[HSE06 on r2SCAN geometries] amorphous In-Ga-Zn oxide (In:Ga:Zn = 1:3:2), O atom (bonded to 1 In, 1 Ga and 1 Zn; 2.89 Å from the defect) at interstitial H (charge +1; as a hydroxyl; nearest metals Zn at 2.5 Å, In at 2.5 Å, Ga at 2.5 Å, Zn at 2.6 Å and In at 2.7 Å) (remark: such values missed their lab check; a learned potential made the glass): C_Q (e²qQ/h) of ¹⁷O = 5.67 MHz
[HSE06 on r2SCAN geometries] reduced-density amorphous InGaZnO4 (ρ = 5.53 g cm⁻³), O atom (bonded to 1 In, 1 Ga and 1 Zn; 3.54 Å from the defect) at interstitial H (charge -1; as H on metal; nearest metals In at 1.7 Å, Zn at 2.7 Å, In at 2.7 Å, Zn at 3.9 Å and Ga at 3.9 Å) (remark: such values missed their lab check; a learned potential made the glass; usually not the lowest form at this charge; includes a lasting rearrangement of the glass): C_Q (e²qQ/h) of ¹⁷O = 5.07 MHz
[HSE06 on r2SCAN geometries] a-In–Ga–Zn–O with cation ratio In:Ga:Zn = 4:2:3, O atom (bonded to 3 In and 1 Zn at 1.94 to 2.35 Å), defect-free, quenched sample 6 (remark: such values missed their lab check; a learned potential made the glass): C_Q (e²qQ/h) of ¹⁷O = 1.07 MHz
[HSE06 on r2SCAN geometries] a-In–Ga–Zn–O with cation ratio In:Ga:Zn = 2:1:3, O atom (bonded to 2 In, 1 Ga and 1 Zn; 3.07 Å from the defect) at an O vacancy holding two H (charge 0; as two H on metals; the missing O was bonded to 1 In, 1 Ga and 2 Zn; nearest metals Ga at 1.9 Å, Zn at 2.1 Å, Zn at 2.1 Å, In at 2.4 Å and Zn at 3.3 Å) (remark: such values missed their lab check; a learned potential made the glass): C_Q (e²qQ/h) of ¹⁷O = -1.63 MHz
[LAK on r2SCAN geometries] amorphous In-Ga-Zn oxide (In:Ga:Zn = 3:1:1), O atom (bonded to 2 In and 2 Ga; 2.96 Å from the defect) at interstitial H (charge -1; as a hydroxyl; nearest metals Ga at 2.5 Å, In at 2.7 Å, In at 3.0 Å, In at 3.0 Å and In at 3.3 Å) (remark: such values missed their lab check; a learned potential made the glass; it may ionize in a larger cell; metals trap two of the electrons, and in HSE06 such forms are almost never as stable as charge +1; includes a lasting rearrangement of the glass): C_Q (e²qQ/h) of ¹⁷O = 3.33 MHz
[r2SCAN with semicore states] a-In–Ga–Zn–O with cation ratio In:Ga:Zn = 3:1:2, O atom (bonded to 4 In at 2.14 to 2.22 Å), defect-free, quenched sample 7 (remark: such values missed their lab check; a learned potential made the glass): C_Q (e²qQ/h) of ¹⁷O = -2.03 MHz
[r2SCAN] amorphous In-Zn mixed oxide with a molar In-to-Zn ratio of 5:1, O atom (bonded to 3 In and 1 Zn; 2.96 Å from the defect) at interstitial H (charge -1; as H on metal; nearest metals In at 1.9 Å, In at 2.0 Å, In at 2.7 Å, In at 2.9 Å and In at 3.4 Å) (remark: such values missed their lab check; a learned potential made the glass; usually not the lowest form at this charge; includes a lasting rearrangement of the glass): C_Q (e²qQ/h) of ¹⁷O = -2.22 MHz, asymmetry parameter η of the electric field gradient tensor = 0.66
[HSE06 on r2SCAN geometries] a-In–Ga–Zn–O with cation ratio In:Ga:Zn = 2:1:1, O atom (bonded to 1 In, 1 Ga and 2 Zn; 2.99 Å from the defect) at an O vacancy (charge 0; the missing O was bonded to 3 In and 1 Zn; nearest metals Zn at 1.7 Å, In at 1.8 Å, In at 2.2 Å, In at 2.6 Å and Zn at 3.5 Å) (remark: such values missed their lab check; a learned potential made the glass; the sign means little, as η is near 1): C_Q (e²qQ/h) of ¹⁷O = 2.77 MHz
[LAK on r2SCAN geometries] amorphous Ga-Zn mixed oxide with a molar Ga-to-Zn ratio of 1:2, O atom (bonded to 3 Ga; to 3 Ga and 1 Zn without the defect; 2.54 Å from the defect) at an O vacancy holding one H (charge -1; as H on metal; the missing O was bonded to 2 Ga and 1 Zn; nearest metals Ga at 1.6 Å, Ga at 1.7 Å, Zn at 2.1 Å, Zn at 2.6 Å and Zn at 3.5 Å) (remark: such values missed their lab check; a learned potential made the glass; metals trap two of the electrons, and in HSE06 such forms are almost never as stable as charge +1): C_Q (e²qQ/h) of ¹⁷O = 5.05 MHz
[r2SCAN] a-In–Ga–Zn–O with cation ratio In:Ga:Zn = 1:1:4, O atom (bonded to 4 Zn; 3.55 Å from the defect) at an O vacancy holding one H (charge -1; as H on metal; the missing O was bonded to 1 Ga and 2 Zn; nearest metals Zn at 1.6 Å, Zn at 1.7 Å, Zn at 2.1 Å, Zn at 2.2 Å and Zn at 3.3 Å) (remark: such values missed their lab check; a learned potential made the glass; it may ionize in a larger cell; metals trap two of the electrons, and in HSE06 such forms are almost never as stable as charge +1; includes a lasting rearrangement of the glass): C_Q (e²qQ/h) of ¹⁷O = 2.58 MHz, asymmetry parameter η of the electric field gradient tensor = 0.89
[LAK on r2SCAN geometries] amorphous In-Ga mixed oxide with a molar In-to-Ga ratio of 1:5, O atom (bonded to 3 Ga; 2.85 Å from the defect) at an O vacancy holding one H (charge +1; as H on metal; the missing O was bonded to 3 Ga; nearest metals Ga at 1.9 Å, Ga at 2.1 Å, Ga at 2.3 Å, In at 3.0 Å and Ga at 3.4 Å) (remark: such values missed their lab check; a learned potential made the glass): C_Q (e²qQ/h) of ¹⁷O = 4.56 MHz
[r2SCAN] amorphous In-Ga-Zn oxide (In:Ga:Zn = 1:1:2), O atom (bonded to 2 Ga and 1 Zn; 3.30 Å from the defect) at interstitial H (charge +1; as a hydroxyl; nearest metals In at 2.5 Å, Zn at 2.5 Å, Zn at 2.5 Å, Ga at 2.9 Å and In at 3.2 Å) (remark: such values missed their lab check; a learned potential made the glass): C_Q (e²qQ/h) of ¹⁷O = 5.05 MHz, asymmetry parameter η of the electric field gradient tensor = 0.07